First-principles data

Formula & Space group & Method & Elastic constant C44 [GPa] & Poisson's ratio (Hill average) & Longitudinal speed of sound in a polycrystal [km/s] & Transverse speed of sound in a polycrystal [km/s] & Elastic Debye temperature [K] \\
\hline
Ag$_2$InGe & P4/mmm & SevenNet-0 (machine-learned potential) & 0.72 & 0.483 & 2.999 & 0.538 & 67.65 \\